Computed values

We ran HSE06@PBE on cubic CdTe (biaxial ε∥ = +2.4%, (001) plane) and found that its theoretical band gap is 1.27 eV. Experimentally, unstrained CdTe (zincblende, F-43m) has a band gap of 1.43 eV (298 K). We ran DFT (LDA) on Cr3 W1 (Fm-3m) and found that its theoretical band gap is 0.00 eV. When wurtzite ZnO (P63mc) (biaxial ε∥ = -0.75%, (0001) plane) is calculated with GW (G0W0 from PBE), the theoretical band gap is 2.03 eV. As measured, unstrained ZnO (wurtzite, P63mc) has a band gap of 3.37 eV (bulk). We ran GW (G0W0 from PBE) on brucite (MgH2O2) and found that its theoretical band gap is 7.62 eV. We ran HSE06@PBE on Mg1 S2 Zn1 (P-4m2) and found that its theoretical band gap is 3.79 eV. When YAuO2 (P63/mmc) (on the lattice of YAgO2) is calculated with DFT-HSE06, the theoretical band gap is 3.29 eV. We ran DFT (LDA) on B3 AlP (at p = 1.5 GPa) and found that its theoretical band gap is 1.39 eV. In the lab, AlP (zincblende, F-43m) at ambient pressure shows a band gap of 2.42 eV (300 K, indirect). We ran DFT-PBE on Al3Pb (Pm-3m) and found that its theoretical band gap is 0.00 eV.